DFT results

compound	space group	functional	result
La₅Se₅S₂	C2/m	r2SCAN+rVV10	states at the Fermi level per eV per atom of its element (La 5d) 0.29; states at the Fermi level per eV per atom of its element (La 4f) 0.052; states at the Fermi level per eV per atom of its element (Se 4p) 0.020; states at the Fermi level per eV per atom of its element (S 3p) 0.011
Nb₃WMn₈	P3m1	DFT (r2SCAN)	states at the Fermi level per eV per atom of its element (Nb 4d) 0.89; states at the Fermi level per eV per atom of its element (W 5d) 0.73; states at the Fermi level per eV per atom of its element (Mn 3d) 0.43
GdY₂Rh₂PdTl₃	Amm2	DFT (r2SCAN)	states at the Fermi level per eV per atom of its element (Tl 6p) 0.62
AuSb₅	C2/m	r2SCAN+rVV10	states at the Fermi level per eV per atom of its element (Au 5d) 0.11; states at the Fermi level per eV per atom of its element (Sb 5s) 0.051; states at the Fermi level per eV per atom of its element (Sb 5p) 0.39
LaRhP	P2₁3	DFT (r2SCAN)	states at the Fermi level per eV per atom of its element (La 5d) 0.47; states at the Fermi level per eV per atom of its element (La 4f) 0.056; states at the Fermi level per eV per atom of its element (Rh 4d) 0.39; states at the Fermi level per eV per atom of its element (P 3p) 0.21
Zr₂Au	C2/m	DFT (r2SCAN)	states at the Fermi level per eV per atom of its element (Zr 4d) 0.46; states at the Fermi level per eV per atom of its element (Au 5d) 0.049
CoPd₆Cu₃	P2₁/m	DFT (r2SCAN)	states at the Fermi level per eV per atom of its element (Co 3d) 0.46; states at the Fermi level per eV per atom of its element (Pd 4d) 0.47; states at the Fermi level per eV per atom of its element (Cu 3d) 0.16
Ag₅Sb	Amm2	DFT (r2SCAN)	states at the Fermi level per eV per atom of its element (Ag 4d) 0.040; states at the Fermi level per eV per atom of its element (Sb 5s) 0.056; states at the Fermi level per eV per atom of its element (Sb 5p) 0.45
Y₃Ni₄Zn₂	C2/m	DFT (r2SCAN)	states at the Fermi level per eV per atom of its element (Y 4d) 0.73; states at the Fermi level per eV per atom of its element (Ni 3d) 0.49; states at the Fermi level per eV per atom of its element (Zn 3d) 0.015
Zr₂Pt₉Ag	P4/mmm	DFT (r2SCAN)	states at the Fermi level per eV per atom of its element (Zr 4d) 0.29; states at the Fermi level per eV per atom of its element (Pt 5d) 0.71; states at the Fermi level per eV per atom of its element (Ag 4d) 0.18
ZrCo₃B₂	P6/mmm	DFT (r2SCAN)	states at the Fermi level per eV per atom of its element (Zr 4d) 0.75; states at the Fermi level per eV per atom of its element (Co 3d) 0.57; states at the Fermi level per eV per atom of its element (B 2p) 0.15
ZnInGa	F-43m	DFT (r2SCAN)	states at the Fermi level per eV per atom of its element (Zn 3d) 0.013; states at the Fermi level per eV per atom of its element (In 5s) 0.10; states at the Fermi level per eV per atom of its element (In 5p) 0.32; states at the Fermi level per eV per atom of its element (Ga 4s) 0.093; states at the Fermi level per eV per atom of its element (Ga 4p) 0.36